Calculated properties

* As2P3SbSc6 (space group C2/m), neutral Vac_P center (site 2 of 2), cell size N_atoms = 36: DFT-r2SCAN average DOS within approximately ±0.4 eV of the Fermi level 0.220 states/eV per atom
* diyttrium carbide, slab cut parallel to the (11-20) plane, film thickness ~7 Å: DFT-HSE06 (remark: doubtful: this k-mesh is coarse for a metal) electron work function 2.79 eV
* SrAgCrTe3 (space group P21/m): PBEsol+DMFT largest paramagnetic-state d-shell local moment at long times 3.494 Bohr magnetons, maximum instantaneous local moment of a d shell 3.678 Bohr magnetons
* strontium oxide (space group P63/mmc), (10-11)-oriented surface, t_film = 9.0 Å: rMS-RPBEl (remark: doubtful: it includes the strain energy of another functional's geometry) surface energy σ 0.88 J/m2
* Mg4Zr5 (space group I4/mmm): DFT-PBEsol (remark: without LO-TO splitting) highest optical phonon frequency at Γ 266 cm⁻¹
* Al6C3N2 (space group R-3m), Pt_Al center (next to 1 C and 3 N), 1 of 24 replaced: DFT-r2SCAN (remark: doubtful: the moment doesn't fit the electron count, so bands are partly filled on this k-mesh) total spin moment per cell 2.126 Bohr magnetons, maximum site-projected spin moment 0.783 Bohr magnetons
* CrFeGeRu (space group R3m), In_Ge center, 1 of 8 replaced: DFT (LDA) (remark: doubtful) total spin moment per cell 0.252 Bohr magnetons, maximum site-projected spin moment 1.920 Bohr magnetons
* GaMgZn2 (space group P-1): DFT-PBEsol average DOS within approximately ±0.4 eV of the Fermi level 0.326 states/eV per atom